First-principles data

LAK on r2SCAN geometries gives an O atom (bonded to 2 In, 1 Ga and 1 Zn; 3.06 Å from the defect) at an O vacancy (charge 0; the missing O was bonded to 2 In and 2 Zn; nearest metals In at 1.7 Å, Zn at 2.1 Å, In at 2.2 Å, Zn at 2.6 Å and Ga at 3.2 Å) in a-In–Ga–Zn–O with cation ratio In:Ga:Zn = 3:1:1 (remark: such values missed their lab check; a learned potential made the glass) a quadrupole coupling C_Q of ¹⁷O of 1.50 MHz.

r2SCAN+rVV10 gives NH3 adsorbed on bare bixbyite Y2O3(111) (coverage 0.52 per nm², intact) a net Bader charge on the adsorbate of 0.01 e and a vacuum level shift on adsorption of -0.30 eV.

PBEsol at r2SCAN's lattice predicts that interstitial N next to interstitial N in monoclinic HfO2 (P21/c) (charge 0, C1 symmetry, local vibrational mode: the only one, mainly a stretch of N-N) (remark: its lab check passed, but had no case like this) has a harmonic wavenumber of 1954 cm-1.

PW6B95-D3(BJ)//ωB97X-D3(BJ) gives gas-phase abstraction from WCl₆ by CH₃ to form WCl₅ and CH₃Cl (remark: the same calculation in ωB97M-V missed its lab check on activation energies; strong spin-orbit coupling is left out) an activation enthalpy at 298 K (from separated reactants, doublet path) of -12.5 kJ/mol.